Computed values

* a Si vacancy with added 2 H near the interface of Si2N2O on Si(001), 3.5 Å into the Si from interface 1: HSE (remark: one site in one model; not checked against measurements) total energy gain from adding 2 free H atoms, charge state -2 throughout 6.36 eV
* an O vacancy with added 2 H near the interface of HfO2 on Ge(001), 0.4 Å into the amorphous HfO2 from interface 1, the upper (001) face of Ge against HfO2: HISS (remark: one site in one model; includes a wider rearrangement of the stack; its rebonding leaves an atom further out short of a bond; not checked against measurements) total energy gain from adding 2 free H atoms, charge state -1 throughout 4.56 eV
* Si vacancy plus 2 H atoms near the interface of Si₄O₅N₂ on an Si(001) substrate, 3.4 Å deep in Si, measured from interface 1: HSE (remark: one site in one model; a nearby site is lower; a lower state of another sort isn't counted; not checked against measurements) total energy gain from adding 2 free H atoms, charge state +2 throughout 6.21 eV, total energy gain from adding 2 free H atoms, charge state +1 throughout 6.29 eV, total energy gain from adding 2 free H atoms, charge state -1 throughout 6.29 eV, total energy gain from adding 2 free H atoms, charge state -2 throughout 6.09 eV, binding energy relative to 2 free H atoms (positive if bound), Fermi level at the VBM of Si 6.41 eV, energy released on binding 2 free H atoms, EF = E_CBM of Si 6.29 eV
* S vacancy with 2 H atoms added near the interface between amorphous HfO₂ and monolayer WS₂, defect depth 1.5 Å from interface 1, host monolayer WS₂: r2SCAN+rVV10 (remark: one site in one model; the passivant doesn't stay bonded at the defect; its depth differs with its charge; not checked against measurements) binding energy (positive if bound) relative to 2 free H atoms (Fermi level at the VBM of monolayer WS2) 7.86 eV, binding energy (positive if bound) relative to 2 free H atoms (Fermi level at mid-gap of monolayer WS2) 6.15 eV